Q: What does r²SCAN+U give for Mg2InMoO6 in P1?
A: The Pugh's ductility index (B/G) is 2.09, the longitudinal sound velocity vL is 7.09 km/s, the vt is 3.83 km/s, the average speed of sound is 4.27 km/s, the ΘD is 570 K and the κ_min is 1.6 W/(m K).

Task: estimate the DFT-r2SCAN result for Y2MgZr3N6 in C2/m (remark: metallic, and in good metals electrons carry most of the heat).
Answer: Pugh's ductility index (B/G) 1.39, longitudinal sound velocity vL 8.17 km/s, vt 4.95 km/s, average speed of sound 5.47 km/s, ΘD 699 K and κ_min 1.9 W/(m K)

Q: What does r²SCAN+rVV10 give for AlS in R-3m?
A: The Pugh's ductility index (B/G) is 1.67, the longitudinal sound velocity vL is 5.31 km/s, the vt is 3.06 km/s, the average speed of sound is 3.40 km/s, the ΘD is 362 K and the κ_min is 0.81 W/(m K).

Q: What does DFT-r2SCAN give for YScO3 in R-3?
A: The Pugh's ductility index (B/G) is 2.26, the longitudinal sound velocity vL is 7.53 km/s, the vt is 3.97 km/s, the average speed of sound is 4.44 km/s, the ΘD is 562 K and the κ_min is 1.6 W/(m K).